Within Boltzmann equation in the hybrid HSE06, Y2Mo3O12 (space group C2/c) (temperature: 300) is found to have a mean width of the phonons, as a share of their frequency, in HSE06 at 300 K of 3.2 % and a share of the lattice thermal conductivity that is tunnelling between modes at 300 K by the Boltzmann equation in HSE06 of 27.56 %.
Within Boltzmann equation in the hybrid HSE06, Ba2Sc2SnS6 (space group P-1, No. 2) (temperature: 300) is found to have a mean width of the phonons, as a share of their frequency, in HSE06 at 300 K of 9.2 %.
Within Boltzmann equation in the hybrid HSE06, Pb2Bi2O7 (space group Cc, No. 9) (temperature: 300) is found to have a mean width of the phonons, as a share of their frequency, in HSE06 at 300 K of 8.3 %.
Y4Bi3O6F9 (space group Pc, No. 7) (temperature: 300) was studied in Boltzmann equation in the hybrid HSE06, where its mean width of the phonons, as a share of their frequency, in HSE06 at 300 K equals 6.1 % and its share of the lattice thermal conductivity that is tunnelling between modes in HSE06 at 300 K equals 54 %.
Li7I6Br (space group R3, No. 146) (temperature: 300) was studied in Boltzmann equation in the hybrid HSE06, where its mean width of the phonons, as a share of their frequency, in HSE06 at 300 K equals 5.2 %.
Ba2CuWO6 (space group C2/m, No. 12) (temperature: 300) was studied in Boltzmann equation in the hybrid HSE06, where its mean width of the phonons, as a share of their frequency, in HSE06 at 300 K equals 4.1 % and its share of the lattice thermal conductivity that is tunnelling between modes at 300 K by the Boltzmann equation in HSE06 equals 25.97 %.
Within Boltzmann equation in the hybrid HSE06, BaNd2MnO5 (space group I4/mcm, No. 140) (temperature: 300) is found to have a mean width of the phonons, as a share of their frequency, in HSE06 at 300 K of 5.6 % and a share of the lattice thermal conductivity that is tunnelling between modes at 300 K by the Boltzmann equation in HSE06 of 29.04 %.